Computed values

With PET-OMAD-S (machine-learned potential), we obtain for Ag2HgSnS2Se2 (Fmm2, No. 42) ((001) biaxial strain, ε∥ = +2.4%, ε⊥ = 0) (remark: without LO-TO splitting) a highest zone-center phonon of 285 cm-1. Calculations on ReVB2 (Amm2, No. 38) with HSEsol yield a density of states within about 0.2 eV of the Fermi level of 0.353 states/eV per atom and a mean Fermi velocity of 6.076 10⁵ m/s. Calculations on Mg3Pt6Co2Ni (C2/m) with DFT (PBEsol) yield a density of states within about 0.4 eV of the Fermi level of 0.863 states/eV per atom, a spin polarisation near the Fermi level of -40.80 %, a shear modulus (Hill average) of 82.57 GPa, a Young's modulus (Hill average) of 215.7 GPa, a highest zone-centre vibration of the computed cell of 368.5 cm⁻¹ and a largest spin moment on one atom of 1.827 μB. Calculations on AuGeSeS2 (C2/m, No. 12) with DFT (PBEsol) yield a density of states within about 0.4 eV of the Fermi level of 0.478 states/eV per atom. Calculations on In4GaP4Bi (Imm2, No. 44) with GFN1-xTB (tight binding) yield a lowest optical phonon at the zone centre (negative if imaginary) of 16.51 cm⁻¹. Calculations on BaCuO2 (Cmcm) with MACE-MPA-0 (machine-learned potential) yield a formation energy of -1.7 eV/atom. With r2SCAN meta-GGA, we obtain for TaTi2W3 (P4/mmm) a volume of 16 Å³/atom. With PET-MAD-S 1.6 (machine-learned potential), we obtain for CsRbH2I4 (I422) a shear modulus (Hill average) of 5.38 GPa, a Young's modulus (Hill average) of 13.50 GPa, an elastic constant C11 of 18.01 GPa, an elastic constant C12 of 8.22 GPa, an elastic constant C13 of 5.72 GPa and an elastic constant C33 of 11.06 GPa. With DFT (PBEsol), we obtain for KCo2P2 (I4/mmm, No. 139) a lowest optical phonon at the zone centre (negative if imaginary) of 117.1 cm⁻¹. With HISS+SOC, we obtain for RbAu2PSe4 (I222, No. 23) a calculated band gap of 2.4 eV. Calculations on Cs2MgPbS4 (I-42m, No. 121) with HSE06 hybrid DFT (remark: without LO-TO splitting) yield a highest zone-center phonon of 334 cm-1. With r2SCAN meta-GGA, we obtain for InGa3AlP5 (R3m) a density of 3.929 g/cm³, a mean distance to the nearest neighbour of 2.376 Å, a lattice constant a of 3.920 Å, a lattice constant c of 48.18 Å and a mean distance from the P site to its 4 nearest neighbours of 2.405 Å.